Simulation summary

bare TiN(100) versus amorphous SiO2 with 4.1 OH per nm², initial uptake of tricarbonyl(trimethylenemethane)ruthenium after the inhibitor (tert-butyl)(dimethylamino)dimethylsilane (100 Pa; a full layer wherever it stays), precursor at 10 Pa / transition-state theory on optB88-vdW//r2SCAN+rVV10 (no better than guessing on published processes) (remark: r2SCAN+rVV10 missed its lab check on sticking probabilities; first steps on ideal surfaces, not a film's selectivity; one patch of a glass that a learned potential made; the limits are for a further step that takes 1 s or no time; the reference surface relaxed to a lower form; the slab has a lower form; this approach missed its lab check on selectivity; uptake on SiO2 is rough) / lower limit of log10 of the uptake rate on TiN(100) over that on SiO2 (150 °C) 13.9 / lower limit of log10 of the uptake rate on TiN(100) over that on SiO2 (250 °C) 9.0 / lower limit of log10 of the uptake rate on TiN(100) over that on SiO2 (350 °C) 5.6 / upper limit of log10 of the uptake rate on TiN(100) over that on SiO2 (150 °C) 20.3 / upper limit of log10 of the uptake rate on TiN(100) over that on SiO2 (250 °C) 17.8 / upper limit of log10 of the uptake rate on TiN(100) over that on SiO2 (350 °C) 14.8